First-principles data

We ran PBEsol on a random distribution of interstitial hydrogen in cobalt disilicide (CoSi<sub>2</sub>) (space group Fm-3m) (2.9 for every 100 atomic sites of the perfect crystal) and found that its typical nearest-neighbour H–H separation is 4.69 angstrom, its typical distance d(H–Co) to the closest Co atom is 1.47 angstrom, its typical distance d(H–Si) to the closest Si atom is 1.97 angstrom, its typical nearest-neighbour Co–Co separation is 3.73 angstrom, its typical distance d(Co–Si) to the closest Si atom is 2.29 angstrom and its typical nearest-neighbour Si–Si separation is 2.63 angstrom.
When randomly placed interstitial H atoms in Al3Sc (space group Pm-3m) (12.0 per 100 lattice sites, begun on the site that a DFT search chose) is calculated with PBEsol (remark: the interstitials may not be on their most stable site), the typical nearest-neighbour H–H separation is 3.03 angstrom, the typical distance d(H–Sc) to the closest Sc atom is 2.05 angstrom, the typical distance d(H–Al) to the closest Al atom is 1.85 angstrom, the typical nearest-neighbour Sc–Sc separation is 4.02 angstrom, the typical distance d(Sc–Al) to the closest Al atom is 2.83 angstrom and the typical nearest-neighbour Al–Al separation is 2.82 angstrom.
When a random distribution of interstitial hydrogen in titanium (Ti) (space group P6<sub>3</sub>/mmc) (12.0 for every 100 atomic sites of the perfect crystal) is calculated with PBEsol, the typical nearest-neighbour H–H separation is 3.17 angstrom, the typical distance d(H–Ti) to the closest Ti atom is 2.02 angstrom and the typical nearest-neighbour Ti–Ti separation is 2.81 angstrom.
We ran PBEsol on a random distribution of interstitial hydrogen in nickel monoaluminide (NiAl) (space group Pm-3m) (11.8 for every 100 atomic sites of the perfect crystal) and found that its typical nearest-neighbour H–H separation is 3.40 angstrom, its typical distance d(H–Al) to the closest Al atom is 2.04 angstrom, its typical distance d(H–Ni) to the closest Ni atom is 1.59 angstrom, its typical nearest-neighbour Al–Al separation is 2.84 angstrom, its typical distance d(Al–Ni) to the closest Ni atom is 2.43 angstrom and its typical nearest-neighbour Ni–Ni separation is 2.77 angstrom.